Computed values

hybrid DFT (HSE06) gives Al4Ga3InSbAs7 (space group P1, triclinic) a formation energy of -0.48 eV/atom. MACE-MPA-0 (machine-learned potential) gives Hf4Ti2SiGe3 (space group Cm) a formation energy of -0.63 eV/atom. SevenNet-l3i5 (machine-learned potential) predicts that MgSnO2 (space group Ama2) has a formation energy of -1.79 eV/atom. optB88-vdW gives Pd8NbTi2 (space group C2/m, monoclinic) (remark: doubtful: it includes the strain energy of another functional's geometry) a formation energy of -0.54 eV/atom. PET-OMAD-S (machine-learned potential) predicts that Ag2Te3 (space group Immm) has a formation energy of 0.08 eV/atom. optB88-vdW predicts that Ir2Ca3Ge4 (space group C2/m, monoclinic) (remark: doubtful: it includes the strain energy of another functional's geometry) has a formation energy of -0.63 eV/atom. DFT (PBEsol) gives VNb2C2 (space group P4/mbm, tetragonal) a formation energy of -0.40 eV/atom. r2SCAN+SOC gives AuCu2Sn3 (space group R-3) (remark: doubtful: it includes the strain energy of another functional's geometry) a formation energy of -0.05 eV/atom. DFT (r2SCAN) predicts that Pt2RhGe4 (space group C2/m, monoclinic) has a formation energy of -0.43 eV/atom. DFT (PBEsol) predicts that Cs2CuAs (space group Cmcm) has a formation energy of -0.31 eV/atom. r2SCAN+SOC gives Y2TeS (space group P63/mmc, hexagonal) (remark: doubtful: it includes the strain energy of another functional's geometry) a formation energy of -1.97 eV/atom. mBEEF gives GaCoMo (space group F-43m, cubic) (remark: doubtful: it includes the strain energy of another functional's geometry) a formation energy of -0.15 eV/atom. r2SCAN+D3(BJ) gives a sheet of Zr3VTe8 (space group R-3m) (1 layer) a formation energy of -0.77 eV/atom. hybrid DFT (HSE06) predicts that Cu2SiS3 (space group Fdd2, orthorhombic) has a formation energy of -0.58 eV/atom. rMS-RPBEl predicts that Sc6AsP2Sb2Bi (space group C2/m, monoclinic) (remark: doubtful: it includes the strain energy of another functional's geometry) has a formation energy of -1.17 eV/atom. r2SCAN+D3(BJ)-ATM gives VFrTe2 (space group C2/c, monoclinic) (remark: doubtful: it includes the strain energy of another functional's geometry) a formation energy of -0.79 eV/atom.